DFT results

With r2SCAN, we obtain for a (211) slab of B$_{4}$V$_{3}$W in #38 a r2SCAN E$_{act}$ for surface dissociation of H$_{2}$O (gas-phase initial state) of 0.00 eV, an activation barrier E$_{a}$ for H$_{2}$O(ads) dissociation calculated with the r2SCAN functional of 0.65 eV, a transition-state energy E$_{TS}$ for dissociative adsorption of H$_{2}$O (r²SCAN) of -0.30 eV, a r²SCAN adsorption energy E$_{ads}$ of molecularly adsorbed H$_{2}$O of -0.95 eV and a final-state energy for H$_{2}$O dissociation onto adjacent sites (r2SCAN) of -1.38 eV.